Simulation summary

GW (G0W0 from PBE) run on HfTiO₄ (space group Pc) finished: calculated E_g = 4.8 eV [experiment: HfTiO4 (orthorhombic, Pbcn): optical gap 3.42 eV (film, as deposited, indirect allowed transition, XPS Hf:Ti 0.48:0.52, optical absorption)]